HISS predicts that Si on Ga's site with added H near the interface of Al2SiO5 on GaN(0001) (3.5 Å into the GaN from interface 1, the Ga face, (0001), of GaN against Al2SiO5) (remark: one site in one model; one charge is only metastable; the passivant doesn't stay bonded at the defect; the same calculation in HSE06 missed its lab check) has a Fermi level position above the GaN VBM where the stable charge state changes between +2 and +1 of 4.07 eV.
HSE06 gives near-interfacial nitrogen vacancy in the Si₃N₄/GaN(1-100) system (6.3 Å into the GaN from interface 2, at a site bonded to 4 Ga) (remark: one site in one model; this method missed its lab check) a Fermi level position above the GaN VBM where the stable charge state changes between +1 and 0 of 3.02 eV, an E_CBM(GaN) − ε(+1/0) of 0.20 eV, an ε(+1/0) − E_VBM, a-Si₃N₄ of 2.06 eV, a trap depth below the conduction band of amorphous Si₃N₄, +1/0 transition of 2.39 eV, a Fermi level position above the GaN VBM where the stable charge state changes between 0 and -1 of 3.11 eV and an E_CBM(GaN) − ε(0/-1) of 0.10 eV.
HISS gives a Ga dangling bond with three N back-bonds plus an added Cl atom near the interface between SiO₂ and the polar faces of GaN (0.6 Å into the GaN from interface 1, the Ga face, (0001), of GaN against SiO2) (remark: one site in one model; a metastable level in HSE06; a lower structure may be missing; the passivant also bonds to other atoms; the same calculation in HSE06 missed its lab check) a Fermi level position above the GaN VBM where the stable charge state changes between +2 and +1 of 0.13 eV.
TASK gives a V_O–2H complex near the Al₂O₃/GaN(0001) interface (1.1 Å into the amorphous Al2O3 from interface 1, the Ga face, (0001), of GaN against Al2O3) (remark: one site in one model; a metastable level in HSE06; the passivant doesn't stay bonded at the defect; includes a wider rearrangement of the stack; the same calculation in HSE06 missed its lab check) a Fermi level position above the GaN VBM where the stable charge state changes between +4 and +3 of 1.34 eV.